When In2HgCu2Se3S2 (Cm, monoclinic) is calculated with SCAN (remark: doubtful: it includes the strain energy of another functional's geometry), the ΔE_mix vs. Cm Cu2HgIn2S5 and Cm Cu2HgIn2Se5 is 0.422 meV per atom.